formula  space group  case  method  result
BaPdS$_{2}$(110) surface  Cmcm  terminated by Ba over S  r²SCAN+rVV10  outer atoms move out from slab middle (Ba) -0.31 Å
cubic gallium arsenide  -  $\mathrm{In_{Ga}}$–$\mathrm{In_{Ga}}$ center  HSE06  binding energy (positive if they attract) (In_Ga(0) + In_Ga(0) → In_Ga–In_Ga(0)) -0.02 eV
Ba$_{2}$CaUO$_{6}$(001) surface  P2$_{1}$/c  terminated by 2 O over CaU, from the bulk band edges  HSE06  ionization potential 5.1 eV
NbSeCl$_{3}$  P2/c  -  r²SCAN+rVV10 with HSE06 band edges  p type limit above valence band -0.53 eV; n type limit below conduction band 0.01 eV